{"compound": "α-quartz SiO2(0001) with a geminal silanol density of 9.7 nm⁻²", "system": "C atom (in a molecule with no bond to the surface; bonded to 3 H and C; one of 2 alike) of intact adsorbed iPrOH, coverage 0.70 per nm²", "method": "r2SCAN ΔSCF on r2SCAN+rVV10 geometries", "remark": "its lab check passed, but had no case like this", "C 1s core ionization energy (relative to the vacuum level of the surface with no adsorbate, calibrated using one experimental peak) [eV]": 290.31}
{"compound": "structurally distorted (100)-oriented cubic TaN with a bare surface", "system": "C atom (bonded to 3 H and N; one of 10 alike) of intact adsorbed Ta(NMe2)5, coverage 0.65 per nm²", "method": "RPBE ΔSCF on r2SCAN+rVV10 geometries", "remark": "its lab check passed, but had no case like this; the thin slab distorts; the surface is metastable, as it has a lower form; partly dissociated, with a bond stretched by over 18%; the slab is probably too thin, so it may be 0.4 eV off", "E_B(C 1s) (E_F = 0, calibrated to one experimental line) [eV]": 286.00}
{"compound": "pristine tungsten (110) substrate", "system": "C atom (in CO; bonded to O, and to 3 W of the surface) of reacted COS (split into CO (on W) and S (on W)), coverage 0.88 per nm²", "method": "RPBE ΔSCF on r2SCAN+rVV10 geometries", "remark": "its lab check passed, but had no case like this; other products may be lower", "E_B(C 1s) (E_F = 0, calibrated to one experimental line) [eV]": 284.62}
{"compound": "bare GaN(10-10)", "system": "C atom (bonded to 3 F and C; one of 2 alike) of intact adsorbed hexafluoroacetylacetone (enol), coverage 1.01 per nm²", "method": "HSE06 ΔSCF on r2SCAN+rVV10 geometries", "remark": "its lab check passed, but had no case like this; at best metastable, as a reacted form is lower; less sure, as electrons probably drifted into a level that the hole pulls down", "C 1s core ionization energy (relative to the vacuum level of the surface with no adsorbate, calibrated using one experimental peak) [eV]": 297.20}
{"compound": "OH-terminated m-HfO2(001) (7.6 bridging OH nm⁻²)", "system": "C atom (in CHO2; bonded to H and 2 O) of reacted HCOOH (split into CHO2 (on Hf) and H (on O)), coverage 0.95 per nm²", "method": "PBEsol ΔSCF on r2SCAN+rVV10 geometries", "remark": "its lab check passed, but had no case like this; other products may be lower; less sure, as electrons probably drifted into a level that the hole pulls down", "C 1s core ionization energy (relative to the vacuum level of the surface with no adsorbate, calibrated using one experimental peak) [eV]": 293.48}
{"compound": "H-covered Ru(0001) (θ = 1 ML, fcc sites)", "system": "C atom (bonded to 3 H, and to Ru of the surface) of intact adsorbed CH3, coverage 0.99 per nm²", "method": "r2SCAN ΔSCF on r2SCAN+rVV10 geometries", "remark": "at best metastable, as a reacted form is lower", "E_B(C 1s) (E_F = 0, calibrated to one experimental line) [eV]": 282.68}
{"compound": "β-Si3N4(0001) (6.0 OH/nm², 6.0 NH/nm²)", "system": "C atom (in C8H25N4Zr; bonded to 3 H and N; one of 8 alike) of reacted Zr(NMe2)4 (turned into C8H25N4Zr (with H from the slab, on O)), coverage 0.67 per nm²", "method": "PBEsol ΔSCF on r2SCAN+rVV10 geometries", "remark": "its lab check passed, but had no case like this; the surface is metastable, as it has a lower form; other products may be lower", "C 1s core ionization energy (relative to the vacuum level of the surface with no adsorbate, calibrated using one experimental peak) [eV]": 290.98}
{"compound": "pristine copper (111) substrate", "system": "C atom (bonded to H, 2 C and Zr; one of 5 alike) of intact adsorbed ZrCp(NMe2)3, coverage 0.67 per nm²", "method": "r2SCAN ΔSCF on r2SCAN+rVV10 geometries", "remark": "its lab check passed, but had no case like this; a charge-transfer final state, so the main line may lie higher", "E_B(C 1s) (E_F = 0, calibrated to one experimental line) [eV]": 285.27}
{"compound": "hydroxylated alpha-phase Al2O3 (0001) with 15.3 × 10¹⁴ bridging OH groups per cm²", "system": "C atom (in a molecule with no bond to the surface; bonded to 3 H and C) of intact adsorbed SiMe3(OEt), coverage 0.73 per nm²", "method": "PBEsol ΔSCF on r2SCAN+rVV10 geometries", "remark": "its lab check passed, but had no case like this", "C 1s core ionization energy (relative to the vacuum level of the surface with no adsorbate, calibrated using one experimental peak) [eV]": 289.67}
{"compound": "TiN(111) with a complete NH monolayer at the would-be N positions", "system": "C atom (in C6H18N3Ti; bonded to 2 H, N and C; one of 2 alike) of the adsorbed product of the step N-Ti(NEtMe)3* + NH3 → N-Ti(NH2)(NEtMe)2* + HNEtMe (earlier: Ti(NEtMe)4 binds at N-H and loses NEtMe as HNEtMe), coverage 1.08 per nm²", "method": "r2SCAN ΔSCF on r2SCAN+rVV10 geometries", "remark": "its lab check passed, but had no case like this; an idealized termination; the product may have lower forms; the hole is probably overscreened in this small cell", "E_B(C 1s) (E_F = 0, calibrated to one experimental line) [eV]": 286.20}
{"compound": "hydroxylated monoclinic ZrO2(-111), with 4.5 bridging OH per nm²", "system": "C atom (bonded to 3 H and N; one of 6 alike) of intact adsorbed HfCp(NMe2)3, coverage 0.75 per nm²", "method": "r2SCAN ΔSCF on r2SCAN+rVV10 geometries", "remark": "its lab check passed, but had no case like this; partly dissociated, with a bond stretched by over 18%; at best metastable, as a reacted form is lower; a bond of the surface opens", "C 1s core ionization energy (relative to the vacuum level of the surface with no adsorbate, calibrated using one experimental peak) [eV]": 289.63}
{"compound": "AlN(0001), with three F for every four top Al atoms", "system": "C atom (bonded to 3 H and Al, and to Al of the surface; one of 2 alike) of intact adsorbed AlMe3, coverage 1.00 per nm²", "method": "PBEsol ΔSCF on r2SCAN+rVV10 geometries", "remark": "its lab check passed, but had no case like this; the slab has an unscreened polarization field; the slab's own field lowers the top's lines by roughly 0.55 eV against the substrate's; a bond of the surface opens", "C 1s core ionization energy (relative to the vacuum level of the surface with no adsorbate, calibrated using one experimental peak) [eV]": 290.15}
{"compound": "bare bixbyite In2O3(111)", "system": "C atom (bonded to 3 H and N; 1.5 Å above the adsorbate-free surface's top heavy atom; one of 2 alike) of intact adsorbed Hf(NEtMe)4, coverage 0.56 per nm²", "method": "HSE06 ΔSCF on r2SCAN+rVV10 geometries", "remark": "its lab check passed, but had no case like this", "C 1s core ionization energy (relative to the vacuum level of the surface with no adsorbate, calibrated using one experimental peak) [eV]": 291.00}